formula  case  theory  remark  result
a regular In-O bond near the interface of amorphous Al2O3 on amorphous InGaZnO4  2.0 Å into the amorphous InGaZnO4 from interface 1, total charge 0, reaction: among the atoms of In-O + HF, a step that breaks In-O, In-O, In-O, In-O, Zn-O, O-Al and O-H and forms In-O, In-O, In-F, In-O, O-Al, O-Al and O-H  HSE06  one path at one site in one model; a more direct path may be much lower; may include a change elsewhere in the stack; not checked against measurements  activation energy of the forward reaction 0.82 eV; activation energy of the reverse reaction 1.41 eV
S at the Σ7 (111) twist grain boundary in fcc Cu  replacing Cu, 0.86 solute atoms per nm²  r2SCAN + Landauer transport  this method missed its lab check on pure metals' clean boundaries; the solute changed the boundary's structure; may not be converged  ΔRA relative to the clean boundary 0.066 fΩ m²; specific resistance 0.170 fΩ m²; mean electron reflection probability 16.0 %; conductance per area from the Landauer formula 0.9384 ×10¹⁵ S/m²
InGaZnO₄ with an amorphous structure  O atom (bonded to 1 In, 1 Ga and 1 Zn; 3.08 Å from the defect) at an O vacancy (charge 0; the missing O was bonded to 1 In, 1 Ga and 1 Zn; nearest metals Ga at 1.7 Å, Zn at 1.8 Å, In at 2.4 Å, Zn at 3.2 Å and In at 3.4 Å)  HSE06 on r2SCAN geometries  such values missed their lab check; a learned potential made the glass  ¹⁷O quadrupolar coupling constant C_Q 3.56 MHz
cleavage of the VO–Cl bond in gas-phase VOCl  -  ωB97M-V//ωB97X-D3(BJ)  not checked against measurements  dissociation energy at 0 K 4.53 eV